Calculated properties

a-SiO$_{2}$ with a surface OH coverage of 4.1 per nm², reaction [C5H9O2]* + Mo(CO)6 → [C5H9O2]Mo(CO)5* + CO at a full inhibitor layer of pivalic acid (bound by tBuCOOH + OH* → C5H9O2* + H2O; 2.8 per nm²), 1.45 nm² cell, gas at 10 Pa
functional: transition-state theory on rev-vdW-DF2//r2SCAN+rVV10
remark: not checked against measurements; one patch of a glass that a learned potential made; the slab has a lower form; with estimated vibrations
Arrhenius activation energy of the surface reaction starting from the adsorbed state at 250 °C: 1.46 eV
common logarithm of the forward reaction rate coefficient (per second, from the adsorbed state) at 250 °C: -1.4
log k$_{b}$ (base 10, backward reaction, s⁻¹) at 250 °C: 9.2
log10 γ (γ = reaction probability per collision) at 250 °C: -14.3

a-Si$_{3}$N$_{4}$ with an areal density of 4.3 per nm² for NH$_{2}$ and 4.3 per nm² for NH, reaction Ru(tmm)(CO)3 → Ru(tmm)(CO)2* + CO (Ru(tmm)(CO)3 = tricarbonyl(trimethylenemethane)ruthenium) at a full inhibitor layer of trichloro(propyl)silane (bound by Si(nPr)Cl3 + H* → SiC3H7Cl2* + HCl; 2.6 per nm²), 1.16 nm² cell, gas at 10 Pa
functional: transition-state theory on HSE06-D3(BJ)//r2SCAN+rVV10
remark: not checked against measurements; a higher saddle may lie on the way; from a constrained structure, not a true saddle; its edge-sharing tetrahedra may be unusually reactive; one patch of a glass that a learned potential made; the slab has a lower form; with estimated vibrations
Arrhenius activation energy of the surface reaction starting from the adsorbed state at 250 °C: 2.51 eV
common logarithm of the forward reaction rate coefficient (per second, from the adsorbed state) at 250 °C: -10.7
log k$_{b}$ (base 10, backward reaction, s⁻¹) at 250 °C: 5.6
log10 γ (γ = reaction probability per collision) at 250 °C: -23.2

Ru(0001) (clean surface), reaction CHO2* + H2O → HCOOH + OH* at a full inhibitor layer of HCOOH (bound by HCOOH → CHO2* + ½ H2; 7.6 per nm²), 1.57 nm² cell, gas at 10 Pa
functional: transition-state theory on rev-vdW-DF2//r2SCAN+rVV10
remark: r2SCAN+rVV10 missed its lab check on layers' densities and losses
Arrhenius activation energy of the surface reaction starting from the adsorbed state at 250 °C: 1.76 eV
common logarithm of the forward reaction rate coefficient (per second, from the adsorbed state) at 250 °C: -3.8
log10 γ (γ = reaction probability per collision) at 250 °C: -14.1

W(110) (clean surface), reaction HfCl4 → HfCl4* (between the inhibitors) at a full inhibitor layer of butyl(dimethylamino)dimethylsilane (bound by SiMe2(nBu)(NMe2) → SiC8H20N* + ½ H2; 2.0 per nm²), less one molecule per cell,, 1.48 nm² cell, gas at 10 Pa
functional: transition-state theory on optB88-vdW//r2SCAN+rVV10
remark: not checked against measurements; from a constrained structure, not a true saddle; the top may be a constrained point on the way into the layer; with estimated vibrations
Arrhenius activation energy of the surface reaction starting from the adsorbed state at 250 °C: 0.16 eV
common logarithm of the forward reaction rate coefficient (per second, from the adsorbed state) at 250 °C: 10.5
log k$_{b}$ (base 10, backward reaction, s⁻¹) at 250 °C: -5.8
log10 γ (γ = reaction probability per collision) at 250 °C: -0.4